{"formula": "SrPd4In6", "sg": "I-42m", "case": "(100) surface, 10.5 Å film", "xc": "r2SCAN meta-GGA", "density of states within about 0.2 eV of the Fermi level [states/eV per atom]": 0.547}
{"formula": "(1 0 1)-oriented Co4Fe3 surface", "sg": "I4/mmm, no. 139", "case": "8.3-Å-thick slab", "xc": "AM05", "density of states within about 0.2 eV of the Fermi level [states/eV per atom]": 0.875, "spin polarisation near the Fermi level [%]": -63.71, "largest spin moment on one atom [μB]": 3.040}
{"formula": "(1 0 0)-oriented HfP3Y2 surface", "sg": "I4/mmm, no. 139", "case": "11.6-Å-thick slab", "xc": "HSE06 hybrid DFT", "density of states within about 0.2 eV of the Fermi level [states/eV per atom]": 0.263}
{"formula": "Fe2IrZr3", "sg": "P4/mmm, no. 123", "xc": "HSE06 hybrid DFT", "density of states within about 0.2 eV of the Fermi level [states/eV per atom]": 0.473, "spin polarisation near the Fermi level [%]": -24.43, "largest spin moment on one atom [μB]": 2.636}
{"formula": "(0 0 1)-oriented La2Mg surface", "sg": "Cmcm, no. 63", "case": "5.7-Å-thick slab", "xc": "r²SCAN+SOC", "remark": "doubtful: the cells may differ in a second way, such as a distortion that only some of them made, so their differences needn't come from the stated change", "density of states within about 0.2 eV of the Fermi level [states/eV per atom]": 1.270}
{"formula": "Pt5In", "case": "(010) film, about 12 Å thick, with Ag for the outermost Pt", "xc": "r2SCAN meta-GGA", "density of states within about 0.2 eV of the Fermi level [states/eV per atom]": 0.502}
{"formula": "BaInSr", "sg": "F-43m, no. 216", "xc": "r2SCAN meta-GGA", "density of states within about 0.2 eV of the Fermi level [states/eV per atom]": 1.336, "mean Fermi velocity [10⁵ m/s]": 2.149}
{"formula": "Ag2PdY3", "sg": "P-3m1, no. 164", "xc": "HSE06 hybrid DFT", "density of states within about 0.2 eV of the Fermi level [states/eV per atom]": 0.528}
{"formula": "(1 1 0)-oriented Mo5TaW4 surface", "sg": "P4/mmm, no. 123", "case": "8.9-Å-thick slab", "xc": "DFT (PBEsol)", "remark": "doubtful", "density of states within about 0.2 eV of the Fermi level [states/eV per atom]": 0.720}
{"formula": "(1 0 0)-oriented Au2Ga2Y surface", "sg": "P4/nmm, no. 129", "case": "10.6-Å-thick slab", "xc": "DFT (PBEsol)", "density of states within about 0.2 eV of the Fermi level [states/eV per atom]": 0.548}
{"formula": "Ta3VW4", "sg": "P4/mmm", "case": "(110) surface, 9.0 Å film", "xc": "r²SCAN+D3(BJ)-ATM+SOC", "density of states within about 0.2 eV of the Fermi level [states/eV per atom]": 0.872}
{"formula": "RhRu4", "sg": "P-3m1, no. 164", "xc": "WC", "density of states within about 0.2 eV of the Fermi level [states/eV per atom]": 0.894}